DFT results

We ran HSE06 on r²SCAN geometries on an O atom (bonded to 2 In and 2 Zn; 2.66 Å from the defect) at interstitial H (charge -1; as a hydroxyl; nearest metals Zn at 2.6 Å, In at 2.7 Å, In at 2.7 Å, In at 2.7 Å and In at 2.9 Å) in a-InGaZnO4 (cooling rate 270 K/ps) (remark: such values missed their lab check; a learned potential made the glass; it may ionize in a larger cell; metals trap two of the electrons, and in HSE06 such forms are almost never as stable as charge +1) and found that its quadrupole coupling C_Q of ¹⁷O is -1.05 MHz.